Simulation summary

* La2NiMnO6 in No. 14, transition: Curie: r2SCAN meta-GGA local magnetic moment size in the magnetically disordered state relative to the ordered state 97 %, pressure difference Δp (magnetically disordered minus ordered) -0.1 GPa